First-principles data

crystal & system & method & remark & infrared intensity (per cell, field normal to the surface) [km/mol] \\
\hline
hydroxyl-covered α-Al₂O₃(11̄02) with terminal OH at 4.1/nm² and bridge-bonded OH at 4.1/nm² & band of the bend of OH bonded to three Al (the 4th highest in wavenumber of 4 such; 2 modes per cell) at the reacting site after the step O-H* + SiMe3(NMe2) → O-SiMe3* + HNMe2, computational cell 1.2 nm² in area & r2SCAN+rVV10 & not checked against measurements; the product may have lower forms & 55 \\
a-InGaZnO₄ terminated by OH at an areal density of 6.9 nm⁻² & band of the rock of CH3 bonded to C (mixed with the rock of CH2 bonded to C and O; the highest in wavenumber of 3 such; 3 modes per cell) at the reacting site after the step O-H* + Si(OEt)4 → O-Si(OEt)3* + EtOH, computational cell 1.2 nm² in area & r2SCAN+rVV10 & not checked against measurements; one small patch, and a learned potential made the glass; the product may have lower forms & 6.1 \\